Computed values

Compound & System & Functional & Remark & Electron conductivity effective mass [mₑ] & Unscreened plasma energy ħω_p [eV] \\
\hline
As-doped Ge (Fd-3m, 3.4×10²⁰ cm⁻³, 0.781 at.% substitutional As) & neutral dopants arranged periodically, fixed undoped r2SCAN cell, without spin-orbit interaction, Ec evaluated at L & TASK on r2SCAN geometries & the same calculation in HSE06 missed its lab check; the sampled k-points may miss some valleys & 0.146 & 1.80 \\
cubic SiC (3C, F-43m) doped with 7.6×10²⁰ cm⁻³ Te (1.56% of the C sites) & without spin-orbit coupling, periodic arrangement of neutral dopant atoms, undoped bulk r2SCAN cell dimensions & r2SCAN & the same calculation in HSE06 missed its lab check & 0.373 & 2.36 \\
3C-SiC (space group F-43m) doped with 1.8×10²¹ cm⁻³ Bi occupying 3.7% of the C sites & without spin-orbit coupling, periodic arrangement of neutral dopant atoms, undoped bulk r2SCAN cell dimensions & HSE06 on r2SCAN geometries & this method missed its lab check & 0.355 & 2.64 \\
InGaZnO4:Hf (R3m, 25% substitution on the Zn site, [Hf] = 3.1×10²¹ cm⁻³) & crystalline, Ga and Zn in distinct layers, ordered neutral dopants, lattice constants fixed at pristine r2SCAN values, SOC neglected & TASK on r2SCAN geometries & the same calculation in HSE06 missed its lab check & 0.789 & 3.27 \\
Bi-substituted Si3Ge (P-4m2, 12.5% of the Ge sublattice, dopant concentration 1.5×10²¹ cm⁻³) & ordered alloy, periodic dopants in charge state q = 0, undoped lattice parameters from r2SCAN, w/o SOC & r2SCAN & the same calculation in HSE06 missed its lab check; the sampled k-points may miss some valleys & 0.446 & 2.16 \\
B-doped ZnO (P63mc, 6.25% of Zn sites substituted, 2.6×10²¹ cm⁻³) & without spin-orbit coupling, periodic arrangement of neutral dopant atoms, undoped bulk r2SCAN cell dimensions & TASK on r2SCAN geometries & the same calculation in HSE06 missed its lab check; the mass is rough, as the band is strongly mixed & 0.680 & 2.32 \\
3C-SiC (F-43m) with Te on 6.25% of the Si sites (3.0×10²¹ cm⁻³) & periodic array of neutral dopants, at the undoped r2SCAN lattice, no spin-orbit coupling & LAK on r2SCAN geometries & the same calculation in HSE06 missed its lab check & 0.487 & 4.14 \\
Ge (Fd-3m) with P on 0.781% of the Ge sites (3.4×10²⁰ cm⁻³) & periodic array of neutral dopants, at the undoped r2SCAN lattice, no spin-orbit coupling, conduction band edge taken at L & HSE06 on r2SCAN geometries & this method missed its lab check; the mass is rough, as the band is strongly mixed; the sampled k-points may miss some valleys & 0.152 & 1.76 \\